Simulation summary

Calculations on monoclinic CsAgAu2Se2 (No. 12) with GGA-PBEsol yield a wavenumber of the lowest-lying optical phonon at the Brillouin zone centre (negative if imaginary) of 38.40 cm^-1.